First-principles data

PET-OMAD-S (machine-learned potential) predicts that BaCaAuAs [F4̄3m, No. 216] has a wavenumber of the lowest-lying optical phonon at the Brillouin zone centre (negative if imaginary) of 59.83 1/cm, an average κ_L at 300 K of 0.546 W/(m·K) and an orientation-averaged phonon thermal conductivity at 300 K for isotopically pure material of 0.547 W/(m·K).